PW91 run on PdNi2 [C2/c], +1.6% biaxial (010) strain at constant perpendicular cell length finished: electronic density of states near the Fermi level (within about 0.2 eV) = 1.676 states/eV per atom, spin polarization near the Fermi level = -79.57 %, largest on-site spin moment = 0.717 μ_B
r2SCAN+D3(BJ) run on CdSiN2 [P-6m2] finished: electronic density of states near the Fermi level (within about 0.2 eV) = 0.443 states/eV per atom, average Fermi velocity = 4.076 10⁵ m/s
PBE+D3(BJ) run on Hg6PAs [P-6m2], on the lattice of Hg6PSb finished: electronic density of states near the Fermi level (within about 0.2 eV) = 0.486 states/eV per atom
GGA-PBE run on Zr4CN3 [Pm-3m], (001) in-plane biaxial strain of +1.2% finished: electronic density of states near the Fermi level (within about 0.2 eV) = 0.296 states/eV per atom
WC run on VTiCN [R3m] finished: electronic density of states near the Fermi level (within about 0.2 eV) = 0.427 states/eV per atom, average Fermi velocity = 4.227 10⁵ m/s
GGA-PBEsol run on CuIn3 [Immm] finished: electronic density of states near the Fermi level (within about 0.2 eV) = 0.382 states/eV per atom
DFT-LDA run on divanadium pentasulfide (V2S5) [I4/mmm], under 1.5 GPa finished: electronic density of states near the Fermi level (within about 0.2 eV) = 0.656 states/eV per atom
LDA (VWN) run on HfTa2C3 [P-3m1], -1.2% biaxial strain in the (0001) plane finished: electronic density of states near the Fermi level (within about 0.2 eV) = 0.286 states/eV per atom
vdW-DF-C09 run on Sc2AgSnN4 [P-6m2] finished: electronic density of states near the Fermi level (within about 0.2 eV) = 0.280 states/eV per atom
GGA-PBEsol run on MoP [P-6m2], +1% biaxial strain in the (0001) plane finished: electronic density of states near the Fermi level (within about 0.2 eV) = 0.410 states/eV per atom, average Fermi velocity = 5.985 10⁵ m/s, energy relative to the unstrained structure = 3.214 meV/atom, mean in-plane stress σ∥ (positive = tensile) = 3.855 GPa
PBEsol+D3(BJ) run on copper monoselenide (CuSe) [P4/nmm] finished: electronic density of states near the Fermi level (within about 0.2 eV) = 0.663 states/eV per atom, average Fermi velocity = 4.861 10⁵ m/s
r2SCAN meta-GGA run on hexagonal PtPb finished: electronic density of states near the Fermi level (within about 0.2 eV) = 0.471 states/eV per atom, average Fermi velocity = 8.259 10⁵ m/s
GGA-PBEsol run on V2RuFe [P4/mmm], +1.6% biaxial (100) strain at constant perpendicular cell length finished: electronic density of states near the Fermi level (within about 0.2 eV) = 1.221 states/eV per atom, spin polarization near the Fermi level = 43.11 %, largest on-site spin moment = 1.396 μ_B, energy relative to the unstrained structure = 9.950 meV/atom, mean in-plane stress σ∥ (positive = tensile) = 8.180 GPa
WC run on Li6NBi [P-6m2] finished: electronic density of states near the Fermi level (within about 0.2 eV) = 0.051 states/eV per atom
r2SCAN meta-GGA run on Ti2Ru3Al3 [P-4m2], (100) in-plane biaxial strain of +1.6% finished: electronic density of states near the Fermi level (within about 0.2 eV) = 0.471 states/eV per atom
DFT-LDA run on GaB2N2As [P3m1], under 10 GPa finished: electronic density of states near the Fermi level (within about 0.2 eV) = 0.049 states/eV per atom
GGA-PBE run on BaAlGe [P-6m2], (0001) in-plane biaxial strain of +2.25% finished: electronic density of states near the Fermi level (within about 0.2 eV) = 0.563 states/eV per atom, average Fermi velocity = 4.682 10⁵ m/s, energy relative to the unstrained structure = 9.311 meV/atom, mean in-plane stress σ∥ (positive = tensile) = 2.195 GPa
r2SCAN meta-GGA run on ZrRuSi [P-62m], under 3 GPa finished: electronic density of states near the Fermi level (within about 0.2 eV) = 0.400 states/eV per atom
GGA-PBEsol run on Ti4MoCN4 [Imm2] finished: electronic density of states near the Fermi level (within about 0.2 eV) = 0.457 states/eV per atom
GGA-PBEsol run on GeTaCSn [P3m1] finished: electronic density of states near the Fermi level (within about 0.2 eV) = 0.500 states/eV per atom, average Fermi velocity = 4.435 10⁵ m/s
revPBE run on Al2Cu [P-3m1], uniaxial [1-100] strain of +1% finished: electronic density of states near the Fermi level (within about 0.2 eV) = 0.249 states/eV per atom, average Fermi velocity = 10.33 10⁵ m/s, energy relative to the unstrained structure = 0.480 meV/atom, applied uniaxial stress (σ > 0 for tension) = 1.177 GPa
DFT-LDA run on monoclinic Cr3Se4 [C2/m] finished: electronic density of states near the Fermi level (within about 0.2 eV) = 0.417 states/eV per atom, spin polarization near the Fermi level = 42.81 %, largest on-site spin moment = 3.063 μ_B; vs lab value: ordered moment 3 μB (for Cr, 4.2 K, Cr II site)
r2SCAN meta-GGA run on Ag2In4Sn [I4mm] finished: electronic density of states near the Fermi level (within about 0.2 eV) = 0.410 states/eV per atom
GGA-PBEsol run on D022 NbAl3 [I4/mmm], at 1.5 GPa finished: electronic density of states near the Fermi level (within about 0.2 eV) = 0.135 states/eV per atom
WC run on PtCo3Ge2Si2 [Pm], ε = +2% along [001], all other strain components zero finished: electronic density of states near the Fermi level (within about 0.2 eV) = 0.387 states/eV per atom
PW91 run on B1 titanium monocarbide, (001) in-plane biaxial strain of -0.75% finished: electronic density of states near the Fermi level (within about 0.2 eV) = 0.146 states/eV per atom
GGA-PBEsol run on Ti2Nb2CN3 [Pmmm], +2% biaxial strain in the (100) plane, other dimensions held (remark: doubtful: the k-mesh, or the interpolation on it, may be too coarse) finished: electronic density of states near the Fermi level (within about 0.2 eV) = 0.411 states/eV per atom
GGA-PBE run on BaCaVO4 [I4mm], (100) in-plane biaxial strain of +1.5% (remark: doubtful: the k-mesh, or the interpolation on it, may be too coarse) finished: electronic density of states near the Fermi level (within about 0.2 eV) = 0.383 states/eV per atom
revPBE run on WTiSe3Te, 2D sheet, in-plane εxx = εyy = +1.5% finished: electronic density of states near the Fermi level (within about 0.2 eV) = 0.567 states/eV per atom
LAK run on HfZr2N3 [P-3m1] finished: electronic density of states near the Fermi level (within about 0.2 eV) = 0.295 states/eV per atom
GGA-PBEsol run on MgNi2In [Fm-3m], on the lattice of MgAg2In finished: electronic density of states near the Fermi level (within about 0.2 eV) = 0.772 states/eV per atom, average Fermi velocity = 4.829 10⁵ m/s, largest on-site spin moment = 0.000 μ_B, Drude plasma energy ħω_p averaged over directions = 5.590 eV, direction-averaged ρλ = 8.800 10⁻¹⁶ Ω m²
GGA-PBE run on Nb5C2N3 [R-3m], +1% biaxial (10-10) strain at constant perpendicular cell length (remark: doubtful) finished: electronic density of states near the Fermi level (within about 0.2 eV) = 0.416 states/eV per atom